| crystal | space group | case | theory | result |
|---|---|---|---|---|
| Ir3Y2Zr | No. 194 | - | DFT (r2SCAN) | near-Fermi-level density of states (DOS, window half-width ≈ 0.4 eV) 0.575 states/eV per atom |
| Hf3Pt4Si4 | No. 12 | germanium dopant on a silicon site (GeSi) (next to 3 Hf and 6 Pt), 1-in-12 replacement | DFT (r2SCAN) | near-Fermi-level density of states (DOS, window half-width ≈ 0.4 eV) 0.290 states/eV per atom |
| GeMgPdPt | No. 216 | neutral vacant platinum site (VPt), 32-atom simulation cell | DFT (r2SCAN) | near-Fermi-level density of states (DOS, window half-width ≈ 0.4 eV) 0.418 states/eV per atom |
| In3Al3N4As2 | Cm | neutral In vacancy (site 1 of 3), 36-atom cell | DFT-PBEsol | near-Fermi-level density of states (DOS, window half-width ≈ 0.4 eV) 0.151 states/eV per atom |
| In5Ti2 | No. 127 | - | DFT-PBEsol | near-Fermi-level density of states (DOS, window half-width ≈ 0.4 eV) 0.669 states/eV per atom |
| ZrNi4Ag | F-43m | neutral Ag vacancy, 24-atom cell | rVV10 | near-Fermi-level density of states (DOS, window half-width ≈ 0.4 eV) 0.870 states/eV per atom |
| CSnTi3 | No. 63 | - | HSEsol | near-Fermi-level density of states (DOS, window half-width ≈ 0.4 eV) 0.474 states/eV per atom |
| AuMg2Sn | No. 123 | silver dopant on a gold site (AgAu), 1-in-8 replacement | r2SCAN+rVV10 | near-Fermi-level density of states (DOS, window half-width ≈ 0.4 eV) 0.309 states/eV per atom |
| CaIrO3 | No. 182 | rhodium dopant on an iridium site (RhIr), 1-in-6 replacement | hybrid DFT (HSE06) | near-Fermi-level density of states (DOS, window half-width ≈ 0.4 eV) 0.293 states/eV per atom |
| Ni3Si4Ti | No. 26 | neutral vacant nickel site (VNi) (12-fold site), 32-atom simulation cell | DFT-PBEsol | near-Fermi-level density of states (DOS, window half-width ≈ 0.4 eV) 0.447 states/eV per atom |
| Mg6TiY | No. 123 | neutral antisite yttrium on the magnesium sublattice (YMg) (site 2 of 2), 32-atom simulation cell | DFT-PBEsol | near-Fermi-level density of states (DOS, window half-width ≈ 0.4 eV) 0.853 states/eV per atom; electron spin polarization in an energy window around E_F 2.78 %; net magnetic moment of the simulation cell (spin only) 6.631 Bohr magnetons; largest atomic spin magnetic moment 1.167 Bohr magnetons |
| Mg10Zn2Sc | P1 | close pair | hybrid DFT (HSE06) | near-Fermi-level density of states (DOS, window half-width ≈ 0.4 eV) 0.331 states/eV per atom |